Simulation summary

compound & case & functional & remark & result \\
\hline
O vacancy with 2 neighboring O replaced by 2 N, near the a-HfO2/a-InGaZn4O7 interface & 0.6 Å into the amorphous InGaZn4O7 from interface 1 & TASK & one site in one model; one charge is only metastable; the glass itself may hold the carrier; the defect moves or rebonds away from this site; a nearby site is lower; a lower state of another sort isn't counted; includes a wider rearrangement of the stack; an unsure charge correction; the same calculation in HSE06 missed its lab check & +6/+5 trap level above the valence band edge of amorphous InGaZn4O7 2.26 eV \\
Sn replacing Zn near the interface of an amorphous Al2O3 layer on amorphous InGaZn4O7 & 2.7 Å into the amorphous InGaZn4O7 from interface 2, at a site bonded to 4 O & r²SCAN & one site in one model; a metastable level in HSE06; the glass itself may hold the carrier; not converged with the cell's size; the same calculation in HSE06 missed its lab check & +1/0 trap level above the valence band edge of amorphous InGaZn4O7 0.71 eV \\